Compound, Space group, Method, Result
Ni3(PO4)2, P-1, r2SCAN+U, avg. Bader vol. (Ni) 10.1 Å3; avg. Bader vol. (P) 2.7 Å3; avg. Bader vol. (O) 13.3 Å3
Co1 Cs1 Pu1 Se3, No. 63, r2SCAN+rVV10, avg. Bader vol. (Cs) 37.5 Å3; avg. Bader vol. (Co) 14.3 Å3; avg. Bader vol. (Pu) 20.4 Å3; avg. Bader vol. (Se) 35.3 Å3